Q: What does r²SCAN give for the yttrium carbide Y3C2 [C2/m]?
A: The density is 4.70 g/cm^3, the formation energy with respect to competing phases is 21 meV atom⁻¹, the cohesive energy Ec is 5.94 eV per atom and the density of states at the Fermi level is 0.03 per eV per atom.

Task: estimate the r²SCAN+rVV10 result for rock-salt scandium bismuthide.
Answer: density 7.87 g/cm^3, formation energy with respect to competing phases 6 meV atom⁻¹, cohesive energy Ec 4.22 eV per atom and density of states at the Fermi level 0.15 per eV per atom

Q: What does r²SCAN+rVV10 give for Re2Se3S [P-1]?
A: The density is 8.72 g/cm^3, the formation energy with respect to competing phases is -4 meV atom⁻¹ and the cohesive energy Ec is 5.05 eV per atom.

Q: What does r²SCAN give for BeAg2SiS4 [I-4]?
A: The density is 4.14 g/cm^3, the formation energy with respect to competing phases is -3 meV atom⁻¹ and the cohesive energy Ec is 3.91 eV per atom.

Q: What does r²SCAN give for CuAsO3 [R-3]?
A: The density is 5.88 g/cm^3, the formation energy with respect to competing phases is 141 meV atom⁻¹ and the cohesive energy Ec is 4.01 eV per atom.

Task: estimate the r²SCAN+rVV10 result for antiperovskite La3InO [Pm-3m].
Answer: density 7.00 g/cm^3, formation energy with respect to competing phases -76 meV atom⁻¹, cohesive energy Ec 5.25 eV per atom and density of states at the Fermi level 0.52 per eV per atom

Q: What does r²SCAN give for βII-lithium iron silicate?
A: The density is 3.28 g/cm^3, the formation energy with respect to competing phases is 34 meV atom⁻¹ and the cohesive energy Ec is 5.34 eV per atom.

Q: What does r²SCAN give for RbBS2 [R-3c]?
A: The density is 2.42 g/cm^3, the formation energy with respect to competing phases is -44 meV atom⁻¹ and the cohesive energy Ec is 4.22 eV per atom.

Task: estimate the r²SCAN result for the hafnium platinum germanide HfPtGe [Pnma].
Answer: density 14.71 g/cm^3, formation energy with respect to competing phases 108 meV atom⁻¹, cohesive energy Ec 6.27 eV per atom and density of states at the Fermi level 0.05 per eV per atom

Task: estimate the PBEsol result for Hf4N3 [R-3m].
Answer: density 13.79 g/cm^3, formation energy with respect to competing phases -2 meV atom⁻¹ and density of states at the Fermi level 0.39 per eV per atom

Task: estimate the r²SCAN+rVV10 result for Cu2AsS4 [I-42m].
Answer: density 4.03 g/cm^3, formation energy with respect to competing phases 74 meV atom⁻¹, cohesive energy Ec 3.57 eV per atom and density of states at the Fermi level 0.80 per eV per atom

Task: estimate the r²SCAN result for the Sc-Cu-In compound Sc5Cu2In4 [Pbam].
Answer: density 6.05 g/cm^3, formation energy with respect to competing phases -1 meV atom⁻¹, cohesive energy Ec 3.91 eV per atom and density of states at the Fermi level 0.59 per eV per atom

Task: estimate the r²SCAN result for KNb4O5F [P4/mmm].
Answer: density 5.83 g/cm^3, formation energy with respect to competing phases -22 meV atom⁻¹, cohesive energy Ec 6.33 eV per atom and density of states at the Fermi level 0.18 per eV per atom

Task: estimate the r²SCAN result for the erbium manganese silicide ErMnSi [Pnma].
Answer: density 7.49 g/cm^3, formation energy with respect to competing phases -8 meV atom⁻¹ and density of states at the Fermi level 0.76 per eV per atom

Task: estimate the r²SCAN result for the dysprosium iron silicide DyFe2Si2 [I4/mmm].
Answer: density 7.07 g/cm^3, formation energy with respect to competing phases -61 meV atom⁻¹ and density of states at the Fermi level 0.27 per eV per atom

Task: estimate the r²SCAN result for the Ba-Pd-Ga compound BaPd4Ga6 [P-6m2].
Answer: density 8.28 g/cm^3, formation energy with respect to competing phases 56 meV atom⁻¹, cohesive energy Ec 3.81 eV per atom and density of states at the Fermi level 0.31 per eV per atom

Task: estimate the r²SCAN result for the Ti-Rh-Zn compound TiRhZn [P-3m1].
Answer: density 8.30 g/cm^3, formation energy with respect to competing phases 26 meV atom⁻¹, cohesive energy Ec 4.51 eV per atom and density of states at the Fermi level 0.46 per eV per atom

Q: What does r²SCAN give for the Mg-Zr-Pd compound MgZr3Pd12 [P4/mmm]?
A: The density is 10.33 g/cm^3, the formation energy with respect to competing phases is -5 meV atom⁻¹, the cohesive energy Ec is 5.03 eV per atom and the density of states at the Fermi level is 0.27 per eV per atom.

Task: estimate the r²SCAN result for the rhodium germanide Rh2Ge [Pnma].
Answer: density 11.08 g/cm^3, formation energy with respect to competing phases -38 meV atom⁻¹, cohesive energy Ec 5.39 eV per atom and density of states at the Fermi level 0.79 per eV per atom
Experiment gives it a density of 11.2 g/cm³ (theoretical).

Q: What does r²SCAN give for Ca3(PO4)2 [R-3m]?
A: The density is 3.48 g/cm^3, the formation energy with respect to competing phases is 15 meV atom⁻¹ and the cohesive energy Ec is 5.87 eV per atom.
Experimentally, Ca3(PO4)2 (R-3m) has a density of 3.462 g/cm³ (γ (tuite structure), synthetic, directly measured density). Experimentally, Ca3(PO4)2 (phase not stated) has a cohesive energy of 7278 kJ/mol (298.15 K, enthalpy of atomisation at 298 K).

Task: estimate the r²SCAN+rVV10 result for SrZn2As2 [P-3m1].
Answer: density 5.54 g/cm^3, formation energy with respect to competing phases -91 meV atom⁻¹ and cohesive energy Ec 3.10 eV per atom

Task: estimate the r²SCAN+rVV10 result for the tantalum nickel arsenide TaNiAs [Pnma].
Answer: density 12.54 g/cm^3, formation energy with respect to competing phases 26 meV atom⁻¹, cohesive energy Ec 5.88 eV per atom and density of states at the Fermi level 0.12 per eV per atom

Task: estimate the r²SCAN result for PuNiIn5 [P4/mmm].
Answer: density 9.24 g/cm^3, formation energy with respect to competing phases -13 meV atom⁻¹, cohesive energy Ec 3.20 eV per atom and density of states at the Fermi level 0.47 per eV per atom

Q: What does r²SCAN+rVV10 give for MgZn3O4 [Pm-3m]?
A: The density is 6.18 g/cm^3, the formation energy with respect to competing phases is 54 meV atom⁻¹ and the cohesive energy Ec is 4.22 eV per atom.

Q: What does r²SCAN+rVV10 give for the calcium bismuth nitride Ca3BiN [P63/mmc]?
A: The density is 4.81 g/cm^3, the formation energy with respect to competing phases is 15 meV atom⁻¹ and the cohesive energy Ec is 4.04 eV per atom.

Q: What does r²SCAN+rVV10 give for the sodium indium tin oxide NaInSnO4 [Pmc21]?
A: The density is 6.25 g/cm^3, the formation energy with respect to competing phases is -6 meV atom⁻¹ and the cohesive energy Ec is 4.62 eV per atom.

Q: What does r²SCAN+rVV10 give for orthorhombic zinc germanium nitride [Pna21]?
A: The density is 6.12 g/cm^3, the formation energy with respect to competing phases is -235 meV atom⁻¹ and the cohesive energy Ec is 4.23 eV per atom.

Q: What does r²SCAN give for the magnesium cadmium oxide MgCd7O8 [P3m1]?
A: The density is 6.23 g/cm^3, the formation energy with respect to competing phases is 89 meV atom⁻¹ and the cohesive energy Ec is 3.38 eV per atom.

Q: What does r²SCAN give for W3CoB3 [Cmcm]?
A: The density is 14.94 g/cm^3, the formation energy with respect to competing phases is -12 meV atom⁻¹, the cohesive energy Ec is 7.17 eV per atom and the density of states at the Fermi level is 0.38 per eV per atom.

Q: What does r²SCAN give for the scandium ruthenium phosphide ScRu6P4 [P-6m2]?
A: The density is 8.59 g/cm^3, the formation energy with respect to competing phases is -4 meV atom⁻¹, the cohesive energy Ec is 5.82 eV per atom and the density of states at the Fermi level is 0.38 per eV per atom.

Task: estimate the r²SCAN result for SmAuSb2 [P4/nmm].
Answer: density 9.84 g/cm^3, formation energy with respect to competing phases 50 meV atom⁻¹ and density of states at the Fermi level 0.30 per eV per atom

Q: What does r²SCAN give for Sc4SeS3 [Cmmm]?
A: The density is 4.01 g/cm^3, the formation energy with respect to competing phases is 32 meV atom⁻¹, the cohesive energy Ec is 5.48 eV per atom and the density of states at the Fermi level is 0.46 per eV per atom.